[ωB97M-V//ωB97X-D3(BJ)] gas-phase dissociation P(SMe)3⁻ → P(SMe)2⁻ + SMe (remark: not checked against measurements): dissociation energy at 0 K = 1.03 eV
[ωB97M-V//ωB97X-D3(BJ)] gas-phase dissociation YCl2(NEt2)⁻ (rearranged) → YCl2⁻ + NEt2 (remark: not checked against measurements): dissociation energy at 0 K = 3.14 eV